First-principles data

Q: What does r²SCAN molecular dynamics give for one impact of a neutral 6.8 eV Xe atom on bare Pt(111) slab (projectile launched 30° from the normal, aimed to miss one top-layer platinum atom by 0.97 Å and another by 1.60 Å, 0 K substrate) (remark: one trajectory, not a mean)?
A: The maximum depth reached by the incident Xe (zero at the highest slab atom, positive into the slab) is -1.89 angstrom, the nearest approach of the impinging particle to any platinum atom is 2.09 angstrom and the maximum Pt recoil energy in the slab is 2.62 eV.